Task: estimate the r2SCAN with spin–orbit coupling + Boltzmann transport with a constant mean free path result for intermetallic CaAuSn (Imm2) (r2SCAN structure, axes a < b < c) (remark: not checked against measurements).
Answer: transverse orbital magnetoresistance Δρ/ρ (averaged over three axes, with field times mean free path at 100 T nm) 1.3 %, transverse orbital magnetoresistance Δρ/ρ (averaged over three axes, with field times mean free path at 1000 T nm) 34 %, longitudinal orbital magnetoresistance Δρ/ρ (averaged over three axes, with field times mean free path at 100 T nm) 0.34 % and longitudinal orbital magnetoresistance Δρ/ρ (averaged over three axes, with field times mean free path at 1000 T nm) 6.3 %

Task: estimate the PBEsol on rescaled r2SCAN geometries result for a free-standing 0.47 nm diameter [100] nanowire of Au (Fm-3m) (4 atoms per repeat) (remark: not checked against measurements).
Answer: excess energy over the bulk crystal (0 K) 1.443 eV/atom and excess energy per nominal surface area (0 K) 1.56 J/m²

Task: estimate the CCSD(T)//ωB97X-D3(BJ) result for ion-pair production in the gas phase (e + ClO₂ → ClO⁺ + O⁻ + e) (remark: not checked against measurements).
Answer: thermochemical threshold energy at 0 K 11.83 eV

Q: What does PBE0-D3(BJ)//ωB97X-D3(BJ) give for the gas-phase dissociative ionization e⁻ + Y(tBu)Cl2 → Y(tBu)Cl + Cl⁺ + 2 e⁻ (remark: not checked against measurements)?
A: The thermochemical threshold energy at 0 K is 18.28 eV.

Q: What does rev-vdW-DF2 give for an ordered monolayer of the thiol C10H5F17S (R-SH → RS* + ½ H2, R = 1H,1H,2H,2H-perfluorodecyl) on adsorbate-free Cu(100) surface (3.16 molecules per nm², 1 per cell) (remark: not checked against measurements)?
A: The work function of the uncoated surface is 4.81 eV.

Task: estimate the r2SCAN + T-matrix and Boltzmann transport result for In on Ga's site in beta-Ga2O3 (C2/m) (octahedral Ga site, neutral, 1e20 defects/cm³, averaged over directions) (remark: this method missed its lab check; probably a little high, from the phonon mesh).
Answer: reduction of the lattice thermal conductivity at 300 K 9.5 % and added thermal resistivity at 300 K 5.6 m K/kW

Task: estimate the PBEsol ΔSCF on r2SCAN+rVV10 geometries result for a surface Co atom (bonded to 7 Si, and to I of the adsorbate; 0.4 Å below the adsorbate-free surface's top heavy atom) beside intact adsorbed HI on clean CoSi₂(111) with the surface stacking sequence Si/Co/Si (coverage 0.91 per nm²) (remark: its lab check passed, but had no case like this; its calibration, in a metal, may not carry over; at best metastable, as a reacted form is lower).
Answer: core-level Co 2p3/2 binding energy (from the Fermi level, calibrated to one measured line) 778.30 eV

Q: What does HSE06-D3(BJ) on r2SCAN+rVV10 geometries give for a parallel bilayer of H-MoTe2 in AbA AbA stacking (under a vertical pressure of 4 GPa, sites lettered from the bottom, anions in capitals) (remark: not checked against measurements; sensitive to the layer spacing, which this method didn't relax)?
A: The energy (enthalpy) relative to AbA BcB stacking is 395.40 meV per unit cell.

Task: estimate the r2SCAN meta-GGA result for an In atom (bonded to 6 O; 2.54 Å from the defect) (the higher in shift of 2 such) at interstitial H (charge +1; as a hydroxyl; nearest metals Zn at 2.2 Å, In at 2.5 Å, In at 2.5 Å, Zn at 2.7 Å and In at 2.8 Å) in In-Zn-O in the amorphous phase (In:Zn at. ratio 5:1) (remark: not checked against measurements; a learned potential made the glass; without the cell's charged background, about 0.2 eV higher per unit of positive charge; with the core hole its sign may differ).
Answer: initial-state In 1s binding-energy shift (relative to its element's mean in the defect-free film) -0.05 eV and initial-state In 1s binding-energy shift (relative to the same atom without the defect) 0.12 eV

Q: What does ωB97M-V//ωB97X-D3(BJ) give for the gas-phase dissociation SiEtCl2⁺ → SiCl2⁺ + C2H5 (remark: not checked against measurements)?
A: The dissociation energy at 0 K is 4.35 eV.

Task: estimate the HSE06 hybrid DFT result for an O vacancy near the interface of Hf₀.₅Zr₀.₅O₂/SiO₂ on the (001) surface of Si (1.8 Å into the amorphous Hf0.5Zr0.5O2 from interface 3, the second interface of SiO2 with Hf0.5Zr0.5O2, at a site bonded to 1 Hf + 1 Si, Fermi level at the VBM of Si, against O2 molecules) (remark: one site in one model; not checked against measurements).
Answer: formation energy (charge 0) 5.35 eV

Task: estimate the rev-vdW-DF2 result for a neighbouring pair of S vacancies, one in the top and one in the bottom S sublayer, in free-standing monolayer 1T-SnS₂.
Answer: most stable charge with Fermi level in mid gap 0.00 e

Task: estimate the harmonic transition-state theory on RPBE//rev-vdW-DF2 result for the reaction Ti(N(CH3)2)2Cl2* + H* → Ti(N(CH3)2)Cl2* + HN(CH3)2* on Al-terminated Al3Ti(110).
Answer: log10 of the forward rate constant in s⁻¹ (200 °C, per site at unit coverages) 4.0, log10 of the forward rate constant in s⁻¹ (300 °C, per site at unit coverages) 5.9, log10 of the forward rate constant in s⁻¹ (400 °C, per site at unit coverages) 7.3 and log10 of the backward rate constant in s⁻¹ (300 °C, per site at unit coverages) -0.3

Task: estimate the RPBE result for Ge dangling bond back-bonded to two Ge and one O near the GeO₂/Ge(001) interface (0.9 Å into the Ge from interface 1, total charge 0, reaction: Ge-H + H′2 → Ge-H′ + HH′) (remark: one path at one site in one model; an end point may not be fully relaxed; not checked against measurements).
Answer: energy of the initial state relative to the neutral passivated site alone and H2 in the gas 0.77 eV

Q: What does r2SCAN+rVV10 give for HfCp2Me2 adsorbed on amorphous SiO2 with 4.1 F per nm² (coverage 0.69 per nm², intact) (remark: one small patch, and a learned potential made the glass; the surface is metastable, as it has a lower form)?
A: The deformation energy of the surface is 0.02 eV, the deformation energy of the adsorbate is 0.03 eV, the interaction energy of the deformed adsorbate and surface is -0.73 eV and the nonlocal dispersion term of the adsorption energy is -0.59 eV.

Task: estimate the RPBE//rev-vdW-DF2 result for the reaction Al(CH3)2(Cp)* → Al(CH3)(Cp)* + CH3* on Al-terminated θ-CuAl2(001).
Answer: energy of the transition state relative to the gas-phase reactant 0.44 eV

Q: What does r2SCAN+rVV10 give for a surface N atom (bonded to 2 H and Si, and to Hf of the adsorbate; donating an H bond to N; level with the adsorbate-free surface's top heavy atom) beside the adsorbed product of the step N-H* + Hf(NMe2)4 → N-Hf(NMe2)3* + HNMe2 on β-Si₃N₄(101̄0) slab terminated by 4.5 NH₂ and 4.5 NH per square nanometer of surface (coverage 0.76 per nm²) (remark: the product may have lower forms)?
A: The shortest bond length N-H is 1.02 Å, the longest bond length N-H is 1.03 Å, the bond length N-Si is 1.78 Å, the bond length N-Hf (to the adsorbate) is 2.37 Å and the hydrogen-bond length from H to its acceptor (donated to N) is 1.89 Å.

Q: What does transition-state theory with Eckart tunneling on ωB97M-V//ωB97X-D3(BJ) give for the gas-phase oxidative addition Ir(acac)(CO) + NH3 → IrH(acac)(NH2)(CO) (acac: acetylacetonate) (remark: this method missed its lab check on rates; in ωB97M-V at 300 °C it's limited by collisions, so only an upper bound; overstated, as the saddle lies below the reactants; may be far slower at low pressure; the pair may be trapped as a complex)?
A: The log10 of the rate constant in cm³ molecule⁻¹ s⁻¹ (100 °C, high-pressure limit) is -9.3, the log10 of the rate constant in cm³ molecule⁻¹ s⁻¹ (200 °C, high-pressure limit) is -9.2, the log10 of the rate constant in cm³ molecule⁻¹ s⁻¹ (300 °C, high-pressure limit) is -9.2 and the log10 of the rate constant in cm³ molecule⁻¹ s⁻¹ (400 °C, high-pressure limit) is -9.3.

Task: estimate the ωB97M-V//ωB97X-D3(BJ) result for the gas-phase dissociative ionization e⁻ + Ru(allyl)I → Ru(allyl)⁺ + I + 2 e⁻ (remark: not checked against measurements).
Answer: thermochemical threshold energy at 0 K 9.37 eV

Q: What does ωB97M-V//ωB97X-D3(BJ) give for the gas-phase dissociation Si(iPr)3⁺ → Si(iPr)2 + iPr⁺ (remark: not checked against measurements)?
A: The dissociation energy at 0 K is 3.75 eV.

Task: estimate the RPBE result for a single Ru adatom on bare C54-TiSi2(001) (remark: the same calculation in r2SCAN+rVV10 missed its lab check on barriers; the adatom is metastable, as it's lower once it enters or rearranges the surface; it may sink or react before it hops; probably depends on the cell's size; the thin slab distorts; the surface is metastable, as it has a lower form).
Answer: hopping diffusion barrier in the easiest direction 0.488 eV and hopping diffusion barrier in the second easiest direction 0.538 eV

Q: What does CCSD(T)//ωB97X-D3(BJ) give for H atom elimination from AsH(OH) upon gas-phase electron capture to leave the As(OH)⁻ anion (remark: not checked against measurements)?
A: The thermochemical threshold energy at 0 K is 2.01 eV.

Q: What does PBE0-D3(BJ)/SMD//B3LYP-D4 give for the Ge-Ge bond-breaking attack of OH⁻(aq) on the GeF₃-GeH₃ cluster model of germanium (3 further explicit waters, etchant at 1 mol/L, associative path) (remark: this method missed its lab check; the change with temperature is unreliable; ωB97M-V's barriers for Ge and SiGe are far above those from measured etch rates)?
A: The log10 of the Eyring rate per bond in s⁻¹ (80 °C, 1 mol/L of etchant) is -7.1.

Q: What does r2SCAN-D4//ωB97X-D3(BJ) give for the gas-phase dissociative electron attachment e⁻ + SnMe3Ph → SnMe2Ph + CH3⁻ (remark: not checked against measurements)?
A: The thermochemical threshold energy at 0 K is 2.78 eV.